Simulation summary

According to rev-vdW-DF2, SiH2Cl2(ads) → SiH2Cl(ads) + Cl(ads) on Si-terminated NiSi2(111), CH2CHCH2-precovered at 5.2 nm⁻² (surface cell area 1.15 nm²) (remark: the layer has a lower arrangement that the search missed; the surface itself rearranges; the layer rearranges into a higher form than its reference, and a lower one may exist; the search may have missed a lower arrangement of the layer; the barrier may be too low, as DFT didn't follow the whole path) has a Cl-Si bond length in the transition state (breaking bond) of 2.93 Å, a ν_imag of the transition state (magnitude, slab frozen) of 76 cm⁻¹, a total net Bader charge of the adsorbed species in the TS geometry of -0.66 e and a ΔZPE‡ (forward) of -0.08 eV.